{"formula": "BaZnS2", "sg": "Pnma, No. 62", "xc": "r2SCAN+rVV10", "K0 [GPa]": 56}
{"formula": "La2NiS", "sg": "Cmcm, No. 63", "xc": "r2SCAN+rVV10", "K0 [GPa]": 63}
{"formula": "ScZr7N8", "sg": "C2/m, No. 12", "xc": "r2SCAN+rVV10", "K0 [GPa]": 262}
{"formula": "Ni2Mn3O8", "sg": "C2/m, No. 12", "xc": "PBEsol", "K0 [GPa]": 160}
{"formula": "Ba2Al7Si", "sg": "P4mm, No. 99", "xc": "r²SCAN", "K0 [GPa]": 56}
{"formula": "Mg2Hg", "sg": "Pnma", "xc": "r²SCAN", "K0 [GPa]": 52}
{"formula": "ErHgIn2", "sg": "Cmcm, No. 63", "xc": "r2SCAN+rVV10", "K0 [GPa]": 71}
{"formula": "Li2CeCl6", "sg": "P-31m, No. 162", "xc": "r2SCAN+rVV10", "K0 [GPa]": 17}
{"formula": "Ba2Pt4As2P", "sg": "I-4m2", "xc": "r²SCAN", "K0 [GPa]": 106}
{"formula": "K2ReF8", "sg": "Pnma", "xc": "r2SCAN+rVV10", "K0 [GPa]": 33}
{"formula": "TlIn5S6", "sg": "P2_1/m, No. 11", "xc": "r²SCAN", "K0 [GPa]": 37}
{"formula": "Ba4Al5", "sg": "P6_3/mmc, No. 194", "xc": "r²SCAN", "K0 [GPa]": 29}